First-principles data

interstitial C near the interface of SiO2 on 4H-SiC(1-100), 1.0 Å into the amorphous SiO2 from interface 2, bonded to 1 C + 3 Si at charge +2, bonded to 1 C + 2 Si at charge -2
functional: HSE
remark: one site in one model; includes a wider rearrangement of the stack; the defect moves or rebonds away from this site; not converged with the cell's size; its depth differs with its charge; this method missed its lab check
(+2/0) charge transition level above the VBM of 4H-SiC: 0.21 eV
ε(+2/0) relative to the conduction band minimum of 4H-SiC, measured downward: 2.93 eV
E(+2/0) − E_V, with E_V of amorphous SiO2: 2.68 eV
thermodynamic transition level (+2/0), energy below the conduction band minimum of amorphous SiO2: 4.79 eV